Computed values

compound; space group; method; atomic volume [Å³/atom]
Sc2Te; I4/mmm; r2SCAN+SOC; 22.6